{"compound": "polar orthorhombic (Pca21) HfO2 with Sc on 12.5% of the cation sites and Ta on 12.5% of the cation sites", "system": "stress-free, one quasi-random Hf24Sc4Ta4O64 cell, uniform polarization reversal with oxygen crossing the cation planes, through Pbcm", "method": "PBEsol", "remark": "the same calculation in r2SCAN+rVV10 missed its lab check; real films switch at far lower fields", "Ec (intrinsic, max. path slope, forward) [MV/cm]": 19.2, "intrinsic coercive field from the maximum slope of the switching path, backward [MV/cm]": 18.1}
{"compound": "polar orthorhombic Hf0.5Zr0.5O2 (No. 29) with 3.12% of the anions replaced by N and 1.56% of the O sites vacant to balance charge", "system": "zero stress, single Hf16Zr16O61N2 SQS, homogeneous polarization switching via Pbcm, O ions crossing the cation planes", "method": "r²SCAN", "remark": "the same calculation in r2SCAN+rVV10 missed its lab check; real films switch at far lower fields", "Ec (intrinsic, max. path slope, forward) [MV/cm]": 18.6, "intrinsic coercive field from the maximum slope of the switching path, backward [MV/cm]": 17.7}
{"compound": "Al0.75Sc0.25N (wurtzite), Ga content 8.33% of cation sites", "system": "(0001) thin film, in-plane biaxial strain 0%, one Al32Sc12Ga4N48 quasirandom supercell, homogeneous ferroelectric switching along the path through the planar h-BN-like configuration", "method": "r²SCAN", "remark": "the same calculation in r2SCAN+rVV10 missed its lab check; real films switch at far lower fields", "Ec (intrinsic, max. path slope, forward) [MV/cm]": 28.3, "intrinsic coercive field from the maximum slope of the switching path, backward [MV/cm]": 27.5}
{"compound": "wurtzite GaN with Yb on 8.33% of the cation sites", "system": "stress-free, one quasi-random Ga44Yb4N48 cell, uniform polarization reversal through the layered hexagonal structure", "method": "PBEsol", "remark": "the same calculation in r2SCAN+rVV10 missed its lab check; real films switch at far lower fields", "Ec (intrinsic, max. path slope, forward) [MV/cm]": 34.4, "intrinsic coercive field from the maximum slope of the switching path, backward [MV/cm]": 34.3}
{"compound": "GaN (wurtzite), Lu content 4.17% of cation sites", "system": "stress-free, single Ga46Lu2N48 special quasirandom structure, collective polarization reversal through the hexagonal-BN-like intermediate", "method": "r²SCAN", "remark": "the same calculation in r2SCAN+rVV10 missed its lab check; real films switch at far lower fields", "Ec (intrinsic, max. path slope, forward) [MV/cm]": 37.6, "intrinsic coercive field from the maximum slope of the switching path, backward [MV/cm]": 37.5}
{"compound": "polar Pca2₁ HfO2 with cation-site Sc and anion-site F fractions of 6.25% and 3.12% respectively", "system": "zero stress, single Hf30Sc2O62F2 SQS, homogeneous polarization switching via Pbcm, O ions crossing the cation planes", "method": "r²SCAN", "remark": "the same calculation in r2SCAN+rVV10 missed its lab check; real films switch at far lower fields", "Ec (intrinsic, max. path slope, forward) [MV/cm]": 17.8, "intrinsic coercive field from the maximum slope of the switching path, backward [MV/cm]": 17.7}
{"compound": "GaN (wurtzite), B content 8.33% of cation sites", "system": "(0001) thin film, in-plane biaxial strain +3%, one Ga44B4N48 quasirandom supercell, homogeneous ferroelectric switching along the path through the planar h-BN-like configuration", "method": "LDA", "remark": "the same calculation in r2SCAN+rVV10 missed its lab check; real films switch at far lower fields", "Ec (intrinsic, max. path slope, forward) [MV/cm]": 36.0, "intrinsic coercive field from the maximum slope of the switching path, backward [MV/cm]": 35.9}
{"compound": "Ba-doped polar orthorhombic HfO2 (Pca2₁) with Ba on 6.25% of cation sites and charge-compensating vacancies on 3.12% of O sites", "system": "zero stress, single Hf30Ba2O62 SQS, homogeneous polarization switching via Pbcm, O ions crossing the cation planes", "method": "r2SCAN+rVV10", "remark": "this method missed its lab check; real films switch at far lower fields", "Ec (intrinsic, max. path slope, forward) [MV/cm]": 17.7, "intrinsic coercive field from the maximum slope of the switching path, backward [MV/cm]": 17.8}
{"compound": "polar Pca2₁ HfO2 with cation-site Y and anion-site F fractions of 3.12% and 1.56% respectively", "system": "σ = 0, Hf31YO63F SQS (one configuration), homogeneous P reversal through P4_2/nmc", "method": "PBEsol", "remark": "the same calculation in r2SCAN+rVV10 missed its lab check; real films switch at far lower fields", "Ec (intrinsic, max. path slope, forward) [MV/cm]": 18.4, "intrinsic coercive field from the maximum slope of the switching path, backward [MV/cm]": 17.5}
{"compound": "polar orthorhombic (Pca21) ZrO2 with Al on 3.12% of the cation sites, Gd on 3.12% of the cation sites and compensating vacancies on 1.56% of the O sites", "system": "stress-free, one quasi-random Zr30AlGdO63 cell, uniform polarization reversal with oxygen crossing the cation planes, through Pbcm", "method": "PBEsol", "remark": "the same calculation in r2SCAN+rVV10 missed its lab check; real films switch at far lower fields", "Ec (intrinsic, max. path slope, forward) [MV/cm]": 12.7, "intrinsic coercive field from the maximum slope of the switching path, backward [MV/cm]": 12.5}
{"compound": "wurtzite GaN with Ca on 16.7% of the cation sites and Ti on 16.7% of the cation sites", "system": "stress-free, one quasi-random Ga32Ca8Ti8N48 cell, uniform polarization reversal through the layered hexagonal structure", "method": "r2SCAN+rVV10", "remark": "this method missed its lab check; real films switch at far lower fields", "Ec (intrinsic, max. path slope, forward) [MV/cm]": 26.7, "intrinsic coercive field from the maximum slope of the switching path, backward [MV/cm]": 26.5}
{"compound": "charge-compensated La/Al co-doped polar orthorhombic ZrO2 (Pca2_1) with La on 3.12% and Al on 3.12% of cation sites and vacancies on 1.56% of O sites", "system": "σ = 0, Zr30LaAlO63 SQS (one configuration), homogeneous P reversal through P4_2/nmc", "method": "LDA", "remark": "the same calculation in r2SCAN+rVV10 missed its lab check; real films switch at far lower fields", "Ec (intrinsic, max. path slope, forward) [MV/cm]": 9.3, "intrinsic coercive field from the maximum slope of the switching path, backward [MV/cm]": 8.6}
{"compound": "Y-doped polar orthorhombic HfO2 (Pca2₁) with Y on 12.5% of cation sites and charge-compensating vacancies on 3.12% of O sites", "system": "σ = 0, Hf28Y4O62 SQS (one configuration), homogeneous P reversal through P4_2/nmc", "method": "r²SCAN", "remark": "the same calculation in r2SCAN+rVV10 missed its lab check; real films switch at far lower fields", "Ec (intrinsic, max. path slope, forward) [MV/cm]": 10.0, "intrinsic coercive field from the maximum slope of the switching path, backward [MV/cm]": 2.8}
{"compound": "Y-doped polar orthorhombic Hf0.5Zr0.5O2 (Pca2₁) with Y on 6.25% of cation sites and charge-compensating vacancies on 1.56% of O sites", "system": "ε = -3% (biaxial), (001) film, Hf15Zr15Y2O63 SQS supercell, uniform P reversal, spacer and polar layers trading places", "method": "r2SCAN+rVV10", "remark": "this method missed its lab check; real films switch at far lower fields", "Ec (intrinsic, max. path slope, forward) [MV/cm]": 10.9, "intrinsic coercive field from the maximum slope of the switching path, backward [MV/cm]": 8.6}
{"compound": "wz-AlN:Ca,V with 8.33% Ca and 4.17% V as percentages of all cation sites", "system": "stress-free, single Al42Ca4V2N48 special quasirandom structure, collective polarization reversal through the hexagonal-BN-like intermediate", "method": "r²SCAN", "remark": "the same calculation in r2SCAN+rVV10 missed its lab check; real films switch at far lower fields", "Ec (intrinsic, max. path slope, forward) [MV/cm]": 27.0, "intrinsic coercive field from the maximum slope of the switching path, backward [MV/cm]": 26.5}
{"compound": "wurtzite AlN with B on 8.33% of the cation sites", "system": "(0001) film at -1% biaxial strain, one quasi-random Al44B4N48 cell, uniform polarization reversal through the layered hexagonal structure", "method": "PBEsol", "remark": "the same calculation in r2SCAN+rVV10 missed its lab check; real films switch at far lower fields", "Ec (intrinsic, max. path slope, forward) [MV/cm]": 38.2, "intrinsic coercive field from the maximum slope of the switching path, backward [MV/cm]": 38.4}
{"compound": "Mg-doped polar orthorhombic Hf0.5Zr0.5O2 (Pca2₁) with Mg on 3.12% of cation sites and charge-compensating vacancies on 1.56% of O sites", "system": "σ = 0, Zr16Hf15MgO63 SQS (one configuration), homogeneous P reversal through P4_2/nmc", "method": "r2SCAN+rVV10", "remark": "this method missed its lab check; real films switch at far lower fields", "Ec (intrinsic, max. path slope, forward) [MV/cm]": 11.4, "intrinsic coercive field from the maximum slope of the switching path, backward [MV/cm]": 10.3}
{"compound": "Ni-doped polar orthorhombic ZrO2 (Pca2₁) with Ni on 6.25% of cation sites and charge-compensating vacancies on 3.12% of O sites", "system": "fully relaxed at zero stress, one Zr30Ni2O62 special quasirandom structure, uniform switching path that exchanges the polar and spacer layers", "method": "r2SCAN+rVV10", "remark": "this method missed its lab check; real films switch at far lower fields", "Ec (intrinsic, max. path slope, forward) [MV/cm]": 5.9, "intrinsic coercive field from the maximum slope of the switching path, backward [MV/cm]": 3.8}
{"compound": "charge-compensated Gd/Ti co-doped polar orthorhombic HfO2 (Pca2_1) with Gd on 6.25% and Ti on 3.12% of cation sites and vacancies on 1.56% of O sites", "system": "σ = 0, Hf29Gd2TiO63 SQS (one configuration), homogeneous P reversal through P4_2/nmc", "method": "r2SCAN+rVV10", "remark": "this method missed its lab check; the tetragonal structure is distorted; real films switch at far lower fields", "Ec (intrinsic, max. path slope, forward) [MV/cm]": 13.4, "intrinsic coercive field from the maximum slope of the switching path, backward [MV/cm]": 17.4}
{"compound": "Sc- and Ta-codoped o-HfO2 (Pca2₁), Sc at 3.12% and Ta at 3.12% of the cation sublattice", "system": "fully relaxed at zero stress, one Hf30ScTaO64 special quasirandom structure, uniform switching path that exchanges the polar and spacer layers", "method": "LDA", "remark": "the same calculation in r2SCAN+rVV10 missed its lab check; real films switch at far lower fields", "Ec (intrinsic, max. path slope, forward) [MV/cm]": 20.9, "intrinsic coercive field from the maximum slope of the switching path, backward [MV/cm]": 20.9}
{"compound": "Al0.67Sc0.33N (wurtzite), Gd content 12.5% of cation sites", "system": "stress-free, single Al26Sc16Gd6N48 special quasirandom structure, collective polarization reversal through the hexagonal-BN-like intermediate", "method": "r²SCAN", "remark": "the same calculation in r2SCAN+rVV10 missed its lab check; real films switch at far lower fields", "Ec (intrinsic, max. path slope, forward) [MV/cm]": 15.1, "intrinsic coercive field from the maximum slope of the switching path, backward [MV/cm]": 14.4}
{"compound": "boron-doped wurtzite AlN (16.7% of cation sites) with dopants filling consecutive basal planes in turn", "system": "zero stress, Al40B8N48 supercell, homogeneous polarization switching via the layered hexagonal phase", "method": "r2SCAN+rVV10", "remark": "this method missed its lab check; real films switch at far lower fields", "Ec (intrinsic, max. path slope, forward) [MV/cm]": 37.5, "intrinsic coercive field from the maximum slope of the switching path, backward [MV/cm]": 37.9}
{"compound": "La- and Nb-codoped o-ZrO2 (Pca2₁), La at 3.12% and Nb at 3.12% of the cation sublattice", "system": "fully relaxed at zero stress, one Zr30LaNbO64 special quasirandom structure, uniform switching path that exchanges the polar and spacer layers", "method": "r²SCAN", "remark": "the same calculation in r2SCAN+rVV10 missed its lab check; another path to the same state is lower; real films switch at far lower fields", "Ec (intrinsic, max. path slope, forward) [MV/cm]": 10.5, "intrinsic coercive field from the maximum slope of the switching path, backward [MV/cm]": 9.4}
{"compound": "La-doped polar orthorhombic Hf0.5Zr0.5O2 (Pca2₁) with La on 6.25% of cation sites and charge-compensating vacancies on 1.56% of O sites", "system": "ε = -3% (biaxial), (001) film, Hf15Zr15La2O63 SQS supercell, uniform P reversal, spacer and polar layers trading places", "method": "r²SCAN", "remark": "the same calculation in r2SCAN+rVV10 missed its lab check; real films switch at far lower fields", "Ec (intrinsic, max. path slope, forward) [MV/cm]": 11.3, "intrinsic coercive field from the maximum slope of the switching path, backward [MV/cm]": 5.0}
{"compound": "charge-compensated La/Y co-doped polar orthorhombic Hf0.5Zr0.5O2 (Pca2_1) with La on 3.12% and Y on 3.12% of cation sites and vacancies on 1.56% of O sites", "system": "σ = 0, Hf15Zr15LaYO63 SQS (one configuration), homogeneous P reversal through P4_2/nmc", "method": "r²SCAN", "remark": "the same calculation in r2SCAN+rVV10 missed its lab check; real films switch at far lower fields", "Ec (intrinsic, max. path slope, forward) [MV/cm]": 10.3, "intrinsic coercive field from the maximum slope of the switching path, backward [MV/cm]": 7.3}
{"compound": "charge-compensated La/Gd co-doped polar orthorhombic HfO2 (Pca2_1) with La on 3.12% and Gd on 3.12% of cation sites and vacancies on 1.56% of O sites", "system": "zero stress, single Hf30LaGdO63 SQS, homogeneous polarization switching via Pbcm, O ions crossing the cation planes", "method": "r²SCAN", "remark": "the same calculation in r2SCAN+rVV10 missed its lab check; real films switch at far lower fields", "Ec (intrinsic, max. path slope, forward) [MV/cm]": 18.6, "intrinsic coercive field from the maximum slope of the switching path, backward [MV/cm]": 18.6}
{"compound": "polar orthorhombic (Pca21) Hf0.5Zr0.5O2 with Al on 6.25% of the cation sites and compensating vacancies on 1.56% of the O sites", "system": "(111) film at 0% biaxial strain, one quasi-random Hf15Zr15Al2O63 cell, uniform polarization reversal through the tetragonal structure", "method": "LDA", "remark": "the same calculation in r2SCAN+rVV10 missed its lab check; the tetragonal structure is distorted; real films switch at far lower fields", "Ec (intrinsic, max. path slope, forward) [MV/cm]": 8.3, "intrinsic coercive field from the maximum slope of the switching path, backward [MV/cm]": 5.7}
{"compound": "wurtzite-type Al0.67Sc0.33N doped with magnesium on 2.08% of the cation sites and oxygen on 2.08% of the anion sites", "system": "stress-free, single Al31Sc16MgN47O special quasirandom structure, collective polarization reversal through the hexagonal-BN-like intermediate", "method": "PBEsol", "remark": "the same calculation in r2SCAN+rVV10 missed its lab check; real films switch at far lower fields", "Ec (intrinsic, max. path slope, forward) [MV/cm]": 8.3, "intrinsic coercive field from the maximum slope of the switching path, backward [MV/cm]": 8.2}
{"compound": "charge-compensated Y/Ga co-doped polar orthorhombic Hf0.5Zr0.5O2 (Pca2_1) with Y on 3.12% and Ga on 3.12% of cation sites and vacancies on 1.56% of O sites", "system": "zero stress, single Hf15Zr15YGaO63 SQS, homogeneous polarization switching via Pbcm, O ions crossing the cation planes", "method": "LDA", "remark": "the same calculation in r2SCAN+rVV10 missed its lab check; real films switch at far lower fields", "Ec (intrinsic, max. path slope, forward) [MV/cm]": 16.3, "intrinsic coercive field from the maximum slope of the switching path, backward [MV/cm]": 15.9}
{"compound": "polar orthorhombic (Pca21) HfO2 with Gd on 3.12% of the cation sites and F on 1.56% of the anion sites", "system": "stress-free, one quasi-random Hf31GdO63F cell, uniform polarization reversal through the tetragonal structure", "method": "r²SCAN", "remark": "the same calculation in r2SCAN+rVV10 missed its lab check; real films switch at far lower fields", "Ec (intrinsic, max. path slope, forward) [MV/cm]": 18.3, "intrinsic coercive field from the maximum slope of the switching path, backward [MV/cm]": 17.9}
{"compound": "Lu- and Ta-codoped o-ZrO2 (Pca2₁), Lu at 12.5% and Ta at 12.5% of the cation sublattice", "system": "σ = 0, Zr24Lu4Ta4O64 SQS (one configuration), homogeneous P reversal through P4_2/nmc", "method": "LDA", "remark": "the same calculation in r2SCAN+rVV10 missed its lab check; real films switch at far lower fields", "Ec (intrinsic, max. path slope, forward) [MV/cm]": 10.9, "intrinsic coercive field from the maximum slope of the switching path, backward [MV/cm]": 11.1}
{"compound": "Mg-doped polar orthorhombic Hf0.5Zr0.5O2 (Pca2₁) with Mg on 3.12% of cation sites and charge-compensating vacancies on 1.56% of O sites", "system": "(001) film, +2% biaxial strain, Zr16Hf15MgO63 SQS cell, homogeneous polarization switching via Pbcm with O crossing the cation planes", "method": "r2SCAN+rVV10", "remark": "this method missed its lab check; real films switch at far lower fields", "Ec (intrinsic, max. path slope, forward) [MV/cm]": 15.1, "intrinsic coercive field from the maximum slope of the switching path, backward [MV/cm]": 15.2}